First-principles data

## monoclinic CoNi4 (C2/m)
DFT (PBEsol) results
E_f: 0.0 eV/atom

## orthorhombic K2AgAs (Cmcm)
DFT (PBE) results
E_f: -0.4 eV/atom

## orthorhombic ordered AlP0.5Sb0.5 (Pmn2_1)
PBE+D4 results
E_f: -0.3 eV/atom

## trigonal K3BrI2 (P-3m1)
DFT (PBE) results
E_f: -1.7 eV/atom